According to PBE0-D3(BJ)//ωB97X-D3(BJ), gaseous AuMe(PF3) (name: methyl(trifluorophosphine)gold) (remark: not checked against measurements) has a vertical ionisation energy (VIE) of 9.43 eV, an adiabatic ionisation potential (AIP) of 9.00 eV, an adiabatic electron affinity EA_ad of 0.57 eV and a first VDE of the corresponding monoanion of 3.13 eV.
According to PBE0-D3(BJ)//ωB97X-D3(BJ), gaseous RhCp(CO)(py) (name: carbonyl(cyclopentadienyl)(pyridine)rhodium) (remark: not checked against measurements) has a vertical ionisation energy (VIE) of 6.15 eV, an adiabatic ionisation potential (AIP) of 5.95 eV, a vertical EA of 0.15 eV, an adiabatic electron affinity EA_ad of 0.48 eV and a first VDE of the corresponding monoanion of 0.57 eV.
At the CCSD(T)//ωB97X-D3(BJ) level, gaseous ZnMe(GeH3) (name: (germyl)(methyl)zinc) (remark: not checked against measurements) shows a vertical ionisation energy (VIE) of 9.14 eV, an adiabatic ionisation potential (AIP) of 8.61 eV, an adiabatic electron affinity EA_ad of 0.01 eV and a first VDE of the corresponding monoanion of 0.78 eV.
According to B2GP-PLYP-D3(BJ)//ωB97X-D3(BJ), gaseous Cu(acac)(PH3) (name: (acetylacetonato)(phosphine)copper) (remark: not checked against measurements; the double hybrid and the other functionals disagree) has a vertical ionisation energy (VIE) of 8.65 eV and an adiabatic ionisation potential (AIP) of 7.90 eV.